[HSE06-D3(BJ)//r²SCAN+rVV10 with a ωB97M-V cluster correction] Ge(111) with one H on each top Ge atom, etch step (*Ge)GeCl3 + H(g) → *Ge• + GeHCl3(g) (H• breaking the last Ge-Ge back bond), 1.25 nm² supercell (remark: not checked against measurements): energy of adsorption before the reaction step (negative if bound) = 0.05 eV